DFT results

crystal, space group, case, functional, remark, result
cobalt metal, #225, "Ar interstitial defect, FM, other low-energy site, Ar-for-Co kick-out, Ar bonded to 13 Co, Co sublattice locally displaced, 0.08 Å from the nearest undistorted Co site", r²SCAN on rescaled RPBE geometries, "not checked against measurements; the small cell strains the interstitial, raising its energy; this functional tends to overestimate metals' moments", "relative energy (above RPBE's most stable site, which has Ar next to 4 Co; without zero-point energy) 0.66 eV"
trimolybdenum silicide, #223, "P interstitial defect, additional low-energy P_i geometry, neighbours Si ×1 and Mo ×5, nearest pristine-lattice Si site at 1.42 Å", DFT (r2SCAN), not checked against measurements, "relative energy (above r2SCAN's most stable site, which has P next to 1 Si and 3 Mo, host Si displaced off the lattice sites; without zero-point energy) 0.01 eV"
tungsten monocarbide, #187, "Ar interstitial defect, alternative low-energy site, Ar kicks out a host C atom and occupies its site, coordinated by 6 W and 8 C, 0.17 Å from the nearest ideal C position, with host C displaced off-lattice", RPBE on rescaled r²SCAN geometries, "not checked against measurements; the small cell strains the interstitial, raising its energy", "relative energy (above r2SCAN's most stable site, which has Ar next to 6 W and 9 C, host C displaced off the lattice sites; without zero-point energy) 0.17 eV"
aluminium, #225, "He interstitial defect, alternative low-energy site, He coordinated by 4 Al, 1.72 Å from the nearest ideal Al position", RPBE on rescaled r²SCAN geometries, not checked against measurements, "relative energy (above r2SCAN's most stable site, which has He next to 6 Al; without zero-point energy) 0.07 eV"
titanium(IV) carbide, #225, "Ar interstitial defect, alternative low-energy site, Ar kicks out a host C atom and occupies its site, coordinated by 6 Ti and 13 C, 0.06 Å from the nearest ideal C position, with host C displaced off-lattice", r²SCAN+rVV10 on rescaled r²SCAN geometries, "not checked against measurements; the lowest interstitial has a host atom off its site, which may take a high barrier to reach", "relative energy (above r2SCAN's most stable site, which has Ar next to 6 Ti and 4 C, host C displaced off the lattice sites; without zero-point energy) 0.17 eV"
rhodium monosilicide, #62, "P interstitial defect, alternative low-energy site, P kicks out a host Si atom and occupies its site, coordinated by 6 Rh and 1 Si, 0.21 Å from the nearest ideal Si position, with host Si displaced off-lattice", PBEsol on rescaled r²SCAN geometries, "not checked against measurements; the lowest interstitial has a host atom off its site, which may take a high barrier to reach", "relative energy (above r2SCAN's most stable site, which has P next to 6 Rh and 2 Si, host Si displaced off the lattice sites; without zero-point energy) 0.11 eV"
platinum, #225, "He interstitial defect, alternative low-energy site, He coordinated by 6 Pt, 1.97 Å from the nearest ideal Pt position", DFT (r2SCAN), "not checked against measurements; run without spin, though r2SCAN would give the crystal moments", "relative energy (above r2SCAN's most stable site, which has He next to 2 Pt; without zero-point energy) 0.01 eV"
tantalum(IV) carbide, #225, "Ar interstitial defect, alternative low-energy site, Ar kicks out a host C atom and occupies its site, coordinated by 6 Ta and 6 C, 0.40 Å from the nearest ideal C position, with host C displaced off-lattice", r²SCAN+rVV10 on rescaled r²SCAN geometries, "not checked against measurements; the small cell strains the interstitial, raising its energy", "relative energy (above r2SCAN's most stable site, which has Ar next to 6 C and 6 Ta, host C displaced off the lattice sites; without zero-point energy) 0.08 eV"